Q: What does DD-PBE0 on HSE06 geometries give for a complex of a N substitutional on O and a Zr substitutional on Si in low quartz (SiO2) (charge state +2, total spin 1/2, approximate point group C1)?
A: The net spin on all the N atoms is 0.65 electrons, the net spin on all the O atoms is 0.34 electrons, the net spin on all the Si atoms is 0.01 electrons and the net spin on all the Zr atoms is 0.00 electrons.